1. monoclinic Li₃Na₅S₄ (Pm): MACE-MPA-0+D3(BJ) (machine-learned potential) (remark: doubtful: the cell and its end members may not have kept one structure) enthalpy of mixing ΔH_mix from the Pnma end members Li₂S and Na₂S 8.116 meV/atom